First-principles data

## amorphous oxide of Ga and Zn in the atomic ratio 1:2, O atom (bonded to 1 Ga and 2 Zn; to 1 Ga and 3 Zn without the defect; 2.87 Å from the defect) at an O vacancy holding two H (charge 0; as two H on metals; the missing O was bonded to 1 Ga and 3 Zn; nearest metals Zn at 2.0 Å, Ga at 2.2 Å, Zn at 2.3 Å, Zn at 2.3 Å and Ga at 3.3 Å)
HSE06 on r2SCAN geometries results
remark: such values missed their lab check; a learned potential made the glass
quadrupole coupling C_Q of ¹⁷O: 4.89 MHz

## a-InGaZnO (In:Ga:Zn = 1:4:1), O atom (bonded to 3 Ga; 3.65 Å from the defect) at interstitial H (charge +1; as a hydroxyl; nearest metals Zn at 2.5 Å, Ga at 2.5 Å, Ga at 2.6 Å, Zn at 2.6 Å and Ga at 2.7 Å)
LAK on r2SCAN geometries results
remark: such values missed their lab check; a learned potential made the glass
quadrupole coupling C_Q of ¹⁷O: 4.44 MHz

## amorphous oxide of Ga and Zn in the atomic ratio 5:1, O atom (bonded to 2 Ga and 1 Zn; 3.67 Å from the defect) at interstitial H (charge -1; as H on metal; nearest metals Ga at 1.6 Å, Ga at 2.3 Å, Ga at 2.8 Å, Ga at 2.9 Å and Zn at 3.0 Å)
LAK on r2SCAN geometries results
remark: such values missed their lab check; a learned potential made the glass; usually not the lowest form at this charge
quadrupole coupling C_Q of ¹⁷O: 4.92 MHz

## a-InGaZnO (In:Ga:Zn = 3:2:1), O atom (bonded to 3 In and 1 Zn at 1.97 to 2.39 Å), quenched structure 8, no defects
LAK on r2SCAN geometries results
remark: such values missed their lab check; a learned potential made the glass; the sign means little, as η is near 1
quadrupole coupling C_Q of ¹⁷O: -1.92 MHz

## amorphous In-Zn oxide (In:Zn = 2:1), O atom (bonded to 2 In and 1 Zn; 2.91 Å from the defect) at an O vacancy (charge 0; the missing O was bonded to 3 In and 1 Zn; nearest metals Zn at 1.8 Å, In at 1.8 Å, In at 2.5 Å, In at 2.7 Å and Zn at 3.8 Å)
HSE06 on r2SCAN geometries results
remark: such values missed their lab check; a learned potential made the glass
quadrupole coupling C_Q of ¹⁷O: 5.71 MHz

## amorphous Ga-Zn oxide (Ga:Zn = 2:1), O atom (neighbours Ga at 1.83 Å (which has 4 O), Zn at 1.89 Å (3 O), Zn at 2.06 Å (4 O); 3.32 Å from the defect) at an O vacancy (charge 0; the missing O was bonded to 2 Ga and 1 Zn; nearest metals Ga at 1.2 Å, Ga at 1.5 Å, Zn at 2.7 Å, Ga at 3.5 Å and Zn at 3.6 Å)
LAK on r2SCAN geometries results
remark: such values missed their lab check; a learned potential made the glass; includes a lasting rearrangement of the glass
quadrupole coupling C_Q of ¹⁷O: 5.10 MHz
field-gradient asymmetry η: 0.60

## amorphous oxide of In and Ga in the atomic ratio 2:1, O atom (bonded to 3 In and 1 Ga at 1.91 to 2.30 Å), quenched structure 5, no defects
LAK on r2SCAN geometries results
remark: such values missed their lab check; a learned potential made the glass
quadrupole coupling C_Q of ¹⁷O: -3.53 MHz

## a-InGaZnO (In:Ga:Zn = 3:1:1), O atom (bonded to 3 In and 1 Zn; 3.00 Å from the defect) at an O vacancy holding one H (charge -1; as H on metal; the missing O was bonded to 2 In and 1 Ga; nearest metals In at 2.0 Å, Ga at 2.2 Å, In at 2.3 Å, In at 3.4 Å and Ga at 3.6 Å)
LAK on r2SCAN geometries results
remark: such values missed their lab check; a learned potential made the glass; metals trap two of the electrons, and in HSE06 such forms are almost never as stable as charge +1; the sign means little, as η is near 1
quadrupole coupling C_Q of ¹⁷O: -3.56 MHz

## amorphous oxide of In and Zn in the atomic ratio 1:2, O atom (bonded to 2 In and 2 Zn; 3.45 Å from the defect) at an O vacancy holding one H (charge +1; as H on metal; the missing O was bonded to 1 In and 3 Zn; nearest metals Zn at 1.7 Å, In at 1.9 Å, Zn at 2.2 Å, Zn at 2.7 Å and In at 3.3 Å)
HSE06 on r2SCAN geometries results
remark: such values missed their lab check; a learned potential made the glass
quadrupole coupling C_Q of ¹⁷O: -3.06 MHz

## amorphous In-Ga oxide (In:Ga = 1:5), O atom (bonded to 1 In and 2 Ga; 2.94 Å from the defect) at an O vacancy (charge +2; the missing O was bonded to 3 Ga; nearest metals Ga at 1.6 Å, Ga at 2.4 Å, Ga at 3.1 Å, In at 3.3 Å and Ga at 3.6 Å)
HSE06 on r2SCAN geometries results
remark: such values missed their lab check; a learned potential made the glass; includes a lasting rearrangement of the glass
quadrupole coupling C_Q of ¹⁷O: 6.41 MHz

## a-InGaZnO (In:Ga:Zn = 2:3:1), O atom (of a hydroxyl; neighbours Ga at 1.87 Å (which has 4 O), In at 2.19 Å (6 O); H at 0.989 Å; 0.99 Å from the defect) at interstitial H (charge -1; as a hydroxyl; nearest metals Ga at 2.5 Å, In at 2.7 Å, In at 2.8 Å, In at 3.0 Å and Ga at 3.0 Å)
r2SCAN results
remark: such values missed their lab check; a learned potential made the glass; it may ionize in a larger cell; metals trap two of the electrons, and in HSE06 such forms are almost never as stable as charge +1
quadrupole coupling C_Q of ¹⁷O: -5.31 MHz
field-gradient asymmetry η: 0.88

## a-InGaZnO (In:Ga:Zn = 1:2:1), O atom (bonded to 2 In and 1 Zn; 3.14 Å from the defect) at interstitial H (charge -1; as H on metal; nearest metals Zn at 1.7 Å, Ga at 1.9 Å, Zn at 2.4 Å, Ga at 2.5 Å and In at 3.4 Å)
HSE06 on r2SCAN geometries results
remark: such values missed their lab check; a learned potential made the glass; usually not the lowest form at this charge
quadrupole coupling C_Q of ¹⁷O: -4.11 MHz

## a-InGaZnO (In:Ga:Zn = 2:1:3), O atom (bonded to 3 In and 1 Zn; 3.04 Å from the defect) at an O vacancy holding one H (charge +1; as H on metal; the missing O was bonded to 2 In, 1 Ga and 1 Zn; nearest metals Ga at 1.7 Å, In at 2.2 Å, In at 2.5 Å, Zn at 2.5 Å and Ga at 3.2 Å)
HSE06 on r2SCAN geometries results
remark: such values missed their lab check; a learned potential made the glass
quadrupole coupling C_Q of ¹⁷O: 3.02 MHz

## amorphous oxide of Ga and Zn in the atomic ratio 1:5, O atom (bonded to 1 Ga and 3 Zn at 1.90 to 2.12 Å), quenched structure 5, no defects
r2SCAN with semicore states results
remark: such values missed their lab check; a learned potential made the glass
quadrupole coupling C_Q of ¹⁷O: 3.41 MHz

## a-InGaZnO (In:Ga:Zn = 1:3:6), O atom (bonded to 1 In, 1 Ga and 2 Zn; 2.90 Å from the defect) at an O vacancy holding two H (charge 0; as two H on metals; the missing O was bonded to 1 Ga and 3 Zn; nearest metals Ga at 1.6 Å, Zn at 2.1 Å, Zn at 2.2 Å, Zn at 2.7 Å and Zn at 3.4 Å)
LAK on r2SCAN geometries results
remark: such values missed their lab check; a learned potential made the glass
quadrupole coupling C_Q of ¹⁷O: -2.87 MHz

## amorphous oxide of In and Ga in the atomic ratio 1:2, O atom (bonded to 1 In and 3 Ga; 2.89 Å from the defect) at an O vacancy (charge 0; the missing O was bonded to 3 Ga; nearest metals Ga at 1.5 Å, Ga at 1.5 Å, Ga at 2.4 Å, Ga at 3.0 Å and Ga at 3.0 Å)
LAK on r2SCAN geometries results
remark: such values missed their lab check; a learned potential made the glass
quadrupole coupling C_Q of ¹⁷O: 3.64 MHz

## reduced-density amorphous InGaZnO4 (ρ = 5.53 g cm⁻³), O atom (bonded to 2 In and 2 Zn; 3.53 Å from the defect) at an O vacancy with one H 2.7 Å away (charge -1; as H on metal; the missing O was bonded to 1 Ga and 2 Zn; the metals nearest to the vacant site are Ga at 1.4 Å, Zn at 1.8 Å, Ga at 2.9 Å, Zn at 3.4 Å and Ga at 3.7 Å)
LAK on r2SCAN geometries results
remark: such values missed their lab check; a learned potential made the glass; metals trap two of the electrons, and in HSE06 such forms are almost never as stable as charge +1
quadrupole coupling C_Q of ¹⁷O: -3.14 MHz

## amorphous oxide of Ga and Zn in the atomic ratio 1:1, O atom (bonded to 2 Ga and 2 Zn; to 2 Ga and 1 Zn without the defect; 3.90 Å from the defect) at an O vacancy (charge +2; the missing O was bonded to 2 Ga and 1 Zn; nearest metals Zn at 1.8 Å, Ga at 2.0 Å, Ga at 2.4 Å, Ga at 3.0 Å and Zn at 3.2 Å)
LAK on r2SCAN geometries results
remark: such values missed their lab check; a learned potential made the glass
quadrupole coupling C_Q of ¹⁷O: 2.33 MHz

## a-InGaZnO (In:Ga:Zn = 5:1:6), O atom (bonded to 1 In, 1 Ga and 1 Zn; 2.56 Å from the defect) at interstitial H (charge -1; as a hydroxyl; nearest metals Zn at 2.4 Å, Zn at 2.4 Å, In at 2.6 Å, In at 2.7 Å and Ga at 3.1 Å)
r2SCAN results
remark: such values missed their lab check; a learned potential made the glass; it may ionize in a larger cell; metals trap two of the electrons, and in HSE06 such forms are almost never as stable as charge +1
quadrupole coupling C_Q of ¹⁷O: 5.01 MHz
field-gradient asymmetry η: 0.44